Computed values

compound & symmetry & system & method & remark & result \\
\hline
LiZn2AlO4 & I-42m & neutral Li-on-Al antisite, 40-atom cell & vdW-DF & - & total magnetization of the cell 1.999 Bohr magnetons; largest local spin magnetic moment μ$_{spin}$ 0.281 Bohr magnetons \\
GaAl3As2P2 & Pm & neutral As vacancy (next to 4 Al), 32-atom cell & PBEsol+D3(BJ) & - & total magnetization of the cell 0.926 Bohr magnetons; largest local spin magnetic moment μ$_{spin}$ 0.163 Bohr magnetons \\
tetragonal SrHfO3 & I4/mcm & Ir substituting for Hf, 1 in 8 & r2SCAN+rVV10 & - & total magnetization of the cell 1 Bohr magnetons; largest local spin magnetic moment μ$_{spin}$ 0.545 Bohr magnetons \\
Al$_3$N$_2$P & Cm & neutral vacancy on the P sublattice (VP) (site 1 of 2), 36-atom cell & r2SCAN+D4 & - & total magnetization of the cell 1 Bohr magnetons; largest local spin magnetic moment μ$_{spin}$ 0.065 Bohr magnetons \\
wurtzite BP & - & Cr-on-B substitution (CrB), 1 in 36 & PBEsol & doubtful: the moment doesn't fit the electron count, so bands are partly filled on this k-mesh & total magnetization of the cell 2.778 Bohr magnetons; largest local spin magnetic moment μ$_{spin}$ 2.084 Bohr magnetons \\
Zr$_6$Si$_2$O$_{15}$F & P1 & close pair & PBEsol & doubtful: the moment doesn't fit the electron count, so bands are partly filled on this k-mesh & total magnetization of the cell 1.778 Bohr magnetons; largest local spin magnetic moment μ$_{spin}$ 0.201 Bohr magnetons \\
NaK$_2$SbCl$_6$ & R3 & neutral Cl self-interstitial (Cl$_{i}$), 30-atom cell & LDA & doubtful: the run may have ended in a false, metastable or unconverged electronic or spin state & total magnetization of the cell 0.000 Bohr magnetons; largest local spin magnetic moment μ$_{spin}$ 0.000 Bohr magnetons \\
Gd$_2$Si$_2$O$_7$ & C2/m & neutral vacancy on the O sublattice (VO) (site 3 of 3), 33-atom cell & PBEsol+U & - & total magnetization of the cell 42 Bohr magnetons; largest local spin magnetic moment μ$_{spin}$ 6.852 Bohr magnetons \\
indium gallium aluminum phosphide In$_3$GaAl$_2$P$_6$ & Cm & neutral vacancy on the Al sublattice (VAl) (site 1 of 2), 36-atom cell & r2SCAN & - & total magnetization of the cell 1 Bohr magnetons; largest local spin magnetic moment μ$_{spin}$ 0.113 Bohr magnetons \\
HfFe2Al & P4/mmm & neutral Fe-on-Hf antisite, 32-atom cell & r2SCAN & doubtful: two programs disagree under PBEsol & total magnetization of the cell 24.06 Bohr magnetons \\
Zr2TiS6 & P-3m1 & N substituting for S (site 2 of 3), 1 in 24 & r2SCAN+D3(BJ)-ATM & doubtful & total magnetization of the cell 0.333 Bohr magnetons; largest local spin magnetic moment μ$_{spin}$ 0.054 Bohr magnetons \\
wurtzite ZnO & P63mc & Au substituting for Zn, 1 in 18 & r2SCAN & - & total magnetization of the cell 1 Bohr magnetons; largest local spin magnetic moment μ$_{spin}$ 0.282 Bohr magnetons \\
monoclinic FeTlNa2O4 & P2/m, No. 10 & Al-on-Tl substitution, substitution level 1/4 & r2SCAN & - & total magnetization of the cell 0.000 Bohr magnetons; largest local spin magnetic moment μ$_{spin}$ 4.046 Bohr magnetons \\
KIBr$_2$ & R$\bar{3}$m & Te-on-Br substitution (TeBr), 1 in 14 & HLE16 & - & total magnetization of the cell 1.026 Bohr magnetons; largest local spin magnetic moment μ$_{spin}$ 0.627 Bohr magnetons \\
L12 SnPd$_3$ & - & Re-on-Pd substitution (RePd), 1 in 24 & r2SCAN & doubtful: the moment doesn't fit the electron count, so bands are partly filled on this k-mesh & total magnetization of the cell 2.64 Bohr magnetons; largest local spin magnetic moment μ$_{spin}$ 1.842 Bohr magnetons \\
intermetallic Rh$_2$Pd$_{13}$ & P$\bar{1}$ & Au-on-Rh substitution (AuRh), 1 in 4 & HSE06 & doubtful & total magnetization of the cell 15.83 Bohr magnetons; largest local spin magnetic moment μ$_{spin}$ 1.669 Bohr magnetons \\
calcium oxide CaO & - & In-on-Ca substitution (InCa), 1 in 27 & r2SCAN+D4 & - & total magnetization of the cell 1 Bohr magnetons; largest local spin magnetic moment μ$_{spin}$ 0.275 Bohr magnetons \\
indium gallium aluminum phosphide In$_3$Ga$_2$AlP$_6$ & Pm & neutral vacancy on the Ga sublattice (VGa) (site 2 of 2), 24-atom cell & LDA & doubtful: the moment doesn't fit the electron count, so bands are partly filled on this k-mesh & total magnetization of the cell 0.777 Bohr magnetons; largest local spin magnetic moment μ$_{spin}$ 0.257 Bohr magnetons \\
Sr$_4$PSbI$_2$ & P2/m & Sn-on-Sb substitution (SnSb), 1 in 4 & r2SCAN+D3(BJ)-ATM & - & total magnetization of the cell 1 Bohr magnetons; largest local spin magnetic moment μ$_{spin}$ 0.397 Bohr magnetons \\
magnesium vanadium oxide MgV$_2$O$_5$ & Cmcm & Cd-on-vanadium substitution (Cd$_{V}$), 25% Cd & rev-vdW-DF2+U+SOC & doubtful: the moment doesn't fit the electron count, so bands are partly filled on this k-mesh & total magnetization of the cell 1.45 Bohr magnetons; largest local spin magnetic moment μ$_{spin}$ 0.821 Bohr magnetons; largest magnitude of the atomic orbital moment μ$_L$ 0.011 Bohr magnetons \\
Y2CI2 & P-3m1 & neutral Y vacancy, 45-atom cell & rVV10 & doubtful: the moment doesn't fit the electron count, so bands are partly filled on this k-mesh & total magnetization of the cell 2 Bohr magnetons; largest local spin magnetic moment μ$_{spin}$ 0.399 Bohr magnetons \\
CsGeBrI2 & P1 & neutral I-on-Ge antisite, 30-atom cell & LDA & doubtful & total magnetization of the cell 0.077 Bohr magnetons; largest local spin magnetic moment μ$_{spin}$ 0.020 Bohr magnetons \\
intermetallic CoPdNi$_{14}$ & Amm2 & neutral vacancy on the Ni sublattice (VNi) (site 4 of 7), 48-atom cell & r2SCAN & doubtful & total magnetization of the cell 36.99 Bohr magnetons \\
ordered PbS$_{0.5}$Te$_{0.5}$ & R$\bar{3}$m & neutral Pb antisite on the Te site (PbTe), 32-atom cell & LDA & doubtful & total magnetization of the cell 0.446 Bohr magnetons; largest local spin magnetic moment μ$_{spin}$ 0.055 Bohr magnetons \\